Computed values

According to r2SCAN, Ni9RhV2 [No. 123] has a field gradient Vzz (V) of -0.28 ×10²¹ V/m², a field gradient's asymmetry (V) of 0.09, a quadrupole coupling size (V) of 0.350 MHz, a highest NQR line (V) of 0.075 MHz, a field gradient Vzz (Rh) of -3.21 ×10²¹ V/m² and a field gradient's asymmetry (Rh) of 0.07.
At the r2SCAN+rVV10 level, Cl6KNa2Sb [No. 146] shows a field gradient Vzz (K) of 0.64 ×10²¹ V/m², a field gradient's asymmetry (K) of 0.00, a quadrupole coupling size (K) of 0.933 MHz, a highest NQR line (K) of 0.466 MHz, a field gradient Vzz (Sb) of -2.74 ×10²¹ V/m² and a field gradient's asymmetry (Sb) of 0.00.
According to r2SCAN, LiCaSnN [I4mm] has a field gradient Vzz (Li) of -0.30 ×10²¹ V/m², a field gradient's asymmetry (Li) of 0.00, a quadrupole coupling size (Li) of 0.291 MHz, a highest NQR line (Li) of 0.146 MHz, a field gradient Vzz (Ca) of 7.06 ×10²¹ V/m² and a field gradient's asymmetry (Ca) of 0.00.
At the r2SCAN level, InY3Zn8 [No. 160] shows a field gradient Vzz (In) of -2.70 ×10²¹ V/m², a field gradient's asymmetry (In) of 0.00, a quadrupole coupling size (In) of 50.3 MHz and a highest NQR line (In) of 8.39 MHz.